{"compound": "pristine β-Ga2O3(010)", "system": "N atom (in C2H6N; bonded to 2 C, and to 2 Ga of the surface) of the adsorbed product of the step Hf(NMe2)4 → Hf(NMe2)3* + NMe2*, at a coverage of 0.73/nm²", "method": "r²SCAN ΔSCF on r²SCAN+rVV10 geometries", "remark": "not checked against measurements; the surface is metastable, as it has a lower form; the product may have lower forms", "shift of the nitrogen 1s binding energy from that of nitrogen bonded to 2 C and one Hf in tetrakis(dimethylamino)hafnium vapour [eV]": 1.89, "initial-state contribution to ΔCEBE(N 1s) w.r.t. N bonded to 2 C and Hf in an isolated Hf(NMe2)4 molecule [eV]": 3.06, "part of the N 1s core-level shift arising from screening of the core hole, referenced to N bonded to 2 C and Hf in tetrakis(dimethylamino)hafnium vapor [eV]": -1.17}
{"compound": "AlN", "system": "aluminum-site beryllium next to aluminum-site scandium, charge -1, atom: N with 1 Be at 1.78 Å, 2 Al at 1.84 Å and 1 Sc at 2.01 Å, 1.8 Å from the defect", "method": "r²SCAN ΔSCF", "remark": "such values missed their lab check", "change in nitrogen 1s binding energy from its perfect-crystal value [eV]": -1.37, "initial-state term of ΔE_B(N 1s) (defective minus perfect crystal) [eV]": -1.18, "screening contribution to the N 1s binding-energy shift with respect to the pristine crystal [eV]": -0.19}
{"compound": "Si3N4/GaN stack with interfaces on the polar GaN faces", "system": "N atom (bonded to 4 Ga at 1.94 to 1.99 Å; 3.1 Å from the defect's centre; 6.0 Å into the GaN from the interface at the N face (000-1) of GaN) at an N vacancy (charge 0; spin moment 1 μB; 6.0 Å into the GaN from the interface at the N face (000-1) of GaN) in a stack", "method": "PBEsol ΔSCF on HSE06 geometries", "remark": "atoms' shifts narrowly missed their lab check; one small model of the interface; the mean of any spin-split line", "N 1s core-level shift (CLS) referenced to the same atom in the defect-free cell [eV]": -0.01}
{"compound": "SiO2 on the polar faces of GaN", "system": "N atom (bonded to 1 Si at 1.70 Å and 3 Ga at 2.03 to 2.08 Å; bonded to the added Si; 1.3 Å into the GaN from the interface at the Ga face (0001) of GaN) at a Ga dangling bond (backed by three N) with Si in place of the Ga (charge +2; 1.3 Å into the GaN from the interface at the Ga face (0001) of GaN) in a stack", "method": "HSE06 ΔSCF", "remark": "atoms' shifts narrowly missed their lab check; one small model of the interface", "N 1s binding energy shift referenced to the average in the interior of defect-free GaN [eV]": 1.47}
{"compound": "clean Pt(111)", "system": "N atom (in C2H6N; bonded to 2 C, and to 2 Pt of the surface) of the adsorbed product of the step SiMe3* → SiMe2* + Me* (earlier: SiMe3(NMe2) dissociates at its bond to NMe2), at a coverage of 0.94/nm²", "method": "RPBE ΔSCF on r²SCAN+rVV10 geometries", "remark": "not checked against measurements; the program warned about the relaxation's electronic state; the product may have lower forms", "core-level N 1s binding-energy shift (relative to N bonded to 2 C and Si in gaseous SiMe3(NMe2), after adding the adsorbate-free surface's work function) [eV]": 0.41}
{"compound": "bare Cu(111)", "system": "N atom (bonded to 2 C and Zr, and to Cu of the surface; one of 2 alike) of intact adsorbed Zr(NMe2)4, coverage 0.67 per nm²", "method": "r²SCAN ΔSCF on r²SCAN+rVV10 geometries", "remark": "not checked against measurements", "N 1s XPS chemical shift vs. N bonded to 2 C and Zr in gas-phase Zr[N(CH3)2]4 (adsorbate-free surface work function added) [eV]": 0.21, "initial-state part of the N 1s shift (relative to N bonded to 2 C and Zr in gaseous Zr(NMe2)4, after adding the adsorbate-free surface's work function) [eV]": 2.38, "final-state (screening) part of the N 1s shift (relative to N bonded to 2 C and Zr in gaseous Zr(NMe2)4, after adding the adsorbate-free surface's work function) [eV]": -2.17}
{"compound": "β-Si3N4 (0001) facet functionalized with NH2 at 6.0/nm² and NH at 6.0/nm²", "system": "N atom (in C4H13N2Si; bonded to 2 C and Si) of the adsorbed product of the step N-SiH2(NEt2)* + NH2 → N-SiH(NH2)(NEt2)* + H (earlier: SiH2(NEt2)2 binds at N-H and loses NEt2 as HNEt2), at a coverage of 0.67/nm²", "method": "HSE06 ΔSCF on r²SCAN+rVV10 geometries", "remark": "not checked against measurements; the product may have lower forms", "N 1s CLS vs. N bonded to 2 C and Si in gaseous SiH2[N(C2H5)2]2 [eV]": -1.05}
{"compound": "Si2N2O on Si(001)", "system": "N atom (bonded to 3 Si at 1.74 to 1.80 Å; 1.5 Å from the defect's centre; 4.6 Å into the amorphous Si2N2O from the interface) at an N vacancy (charge +1; 4.6 Å into the amorphous Si2N2O from the interface) in a stack", "method": "HSE06 ΔSCF", "remark": "atoms' shifts narrowly missed their lab check; one small model of the interface", "N 1s binding energy shift relative to the average inside the defect-free amorphous Si2N2O [eV]": 0.60}
{"compound": "zinc-blende ZnSe", "space_group": "F-43m", "system": "Cl on Se's site next to N on Se's site, charge 0, atom: N with 4 Zn at 1.92 to 1.99 Å, part of the defect", "method": "HSE06 ΔSCF on r²SCAN geometries", "remark": "such values missed their lab check", "ΔE_B(N 1s) relative to N_Se (q = -1) [eV]": 0.44}
{"compound": "amorphous InGaZnO4 with 6.9 OH per nm²", "system": "N atom (in C12H33N4Zr; bonded to 2 C and Zr; one of 2 alike) of reacted Zr(NEtMe)4 (turned into C12H33N4Zr (with H from the slab, on Ga and O)), coverage 0.43 per nm²", "method": "HSE06 ΔSCF on r²SCAN+rVV10 geometries", "remark": "not checked against measurements; one small patch, and a learned potential made the glass; the surface is metastable, as it has a lower form; other products may be lower", "N 1s core-level shift (CLS) referenced to N bonded to 2 C and Zr in a free Zr(NMeEt)4 molecule [eV]": -0.78}
{"compound": "monoclinic HfO2(-111) fluorinated to 18.3 F atoms/nm²", "system": "N atom (bonded to 2 C and Si, and to Hf of the surface; one of 2 alike) of intact adsorbed SiH(NMe2)3, at a coverage of 0.76/nm²", "method": "HSE06 ΔSCF on r²SCAN+rVV10 geometries", "remark": "not checked against measurements; the surface is metastable, as it has a lower form; a bond of the surface opens", "N 1s core-level shift relative to N bonded to 2 C and Si in gas-phase SiH(NMe2)3 [eV]": 2.95}
{"compound": "clean (010)-oriented NiSi surface (Pnma convention, b shorter than a and c)", "system": "N atom (bonded to 2 C and Hf; one of 2 alike) of intact adsorbed Hf(NMe2)4, at a coverage of 0.44/nm²", "method": "PBEsol ΔSCF on r²SCAN+rVV10 geometries", "remark": "not checked against measurements; the thin slab distorts; the surface is metastable, as it has a lower form; partly dissociated, with a bond stretched by over 18%", "work-function-corrected N 1s BE shift (adsorbate-free surface Φ added) relative to N bonded to 2 C and Hf in gas-phase TDMAHf [eV]": -0.19}